Computed values

## amorphous W0.6Zr0.24B0.16 alloy
r2SCAN results
remark: a learned potential made the glass; this method failed its lab check
total thermal conductivity at 300 K: 4.92 W/(m K)
electronic thermal conductivity at 300 K: 4.41 W/(m K)
vibrational thermal conductivity at 300 K: 0.50 W/(m K)

## amorphous Pd0.81Si0.14Cu0.05 alloy
r2SCAN results
remark: a learned potential made the glass; this method failed its lab check
total thermal conductivity at 300 K: 9.32 W/(m K)
electronic thermal conductivity at 300 K: 8.65 W/(m K)
vibrational thermal conductivity at 300 K: 0.66 W/(m K)

## amorphous Cu0.61Si0.39 alloy
r2SCAN results
remark: a learned potential made the glass; some cells are partly ordered; this method failed its lab check
total thermal conductivity at 300 K: 5.77 W/(m K)
electronic thermal conductivity at 300 K: 5.25 W/(m K)
vibrational thermal conductivity at 300 K: 0.52 W/(m K)

## amorphous W70B30
r2SCAN results
remark: a learned potential made the glass; this method failed its lab check
total thermal conductivity at 300 K: 5.17 W/(m K)
electronic thermal conductivity at 300 K: 4.60 W/(m K)
vibrational thermal conductivity at 300 K: 0.57 W/(m K)

## amorphous Zr0.78Nb0.22 alloy
r2SCAN results
remark: a learned potential made the glass; this method failed its lab check
total thermal conductivity at 300 K: 5.99 W/(m K)
electronic thermal conductivity at 300 K: 5.37 W/(m K)
vibrational thermal conductivity at 300 K: 0.63 W/(m K)

## a-Mo0.51Si0.49
r2SCAN results
remark: a learned potential made the glass; this method failed its lab check
total thermal conductivity at 300 K: 4.23 W/(m K)
electronic thermal conductivity at 300 K: 3.58 W/(m K)
vibrational thermal conductivity at 300 K: 0.65 W/(m K)

## amorphous Mo0.58Ti0.16P0.14Nb0.12 alloy
r2SCAN results
remark: a learned potential made the glass; this method failed its lab check
total thermal conductivity at 300 K: 5.82 W/(m K)
electronic thermal conductivity at 300 K: 5.12 W/(m K)
vibrational thermal conductivity at 300 K: 0.70 W/(m K)

## amorphous W79Si21
r2SCAN results
remark: a learned potential made the glass; some cells are partly ordered; this method failed its lab check
total thermal conductivity at 300 K: 5.04 W/(m K)
electronic thermal conductivity at 300 K: 4.50 W/(m K)
vibrational thermal conductivity at 300 K: 0.54 W/(m K)

## amorphous W0.51Y0.2Pd0.17Al0.12 alloy
r2SCAN results
remark: a learned potential made the glass; the alloy has partly unmixed; this method failed its lab check
total thermal conductivity at 300 K: 4.14 W/(m K)
electronic thermal conductivity at 300 K: 3.71 W/(m K)
vibrational thermal conductivity at 300 K: 0.43 W/(m K)

## amorphous W0.49Zn0.29Al0.22 alloy
r2SCAN results
remark: a learned potential made the glass; some cells are partly ordered; this method failed its lab check
total thermal conductivity at 300 K: 4.16 W/(m K)
electronic thermal conductivity at 300 K: 3.67 W/(m K)
vibrational thermal conductivity at 300 K: 0.48 W/(m K)

## amorphous Ni0.61Pt0.22B0.17 alloy
r2SCAN results
remark: a learned potential made the glass; this method failed its lab check
total thermal conductivity at 300 K: 8.93 W/(m K)
electronic thermal conductivity at 300 K: 8.33 W/(m K)
vibrational thermal conductivity at 300 K: 0.60 W/(m K)

## amorphous Cu0.74Ti0.26 alloy
r2SCAN results
remark: a learned potential made the glass; some cells are partly ordered; this method failed its lab check
total thermal conductivity at 300 K: 5.27 W/(m K)
electronic thermal conductivity at 300 K: 4.47 W/(m K)
vibrational thermal conductivity at 300 K: 0.80 W/(m K)

## amorphous Ta-Al alloy (50 at.% Al, balance Ta)
r2SCAN results
remark: a learned potential made the glass; some cells are partly ordered; this method failed its lab check
total thermal conductivity at 300 K: 3.88 W/(m K)
electronic thermal conductivity at 300 K: 3.49 W/(m K)
vibrational thermal conductivity at 300 K: 0.39 W/(m K)

## amorphous W0.59Mo0.31B0.1 alloy
r2SCAN results
remark: a learned potential made the glass; some cells are partly ordered; this method failed its lab check
total thermal conductivity at 300 K: 5.88 W/(m K)
electronic thermal conductivity at 300 K: 5.30 W/(m K)
vibrational thermal conductivity at 300 K: 0.58 W/(m K)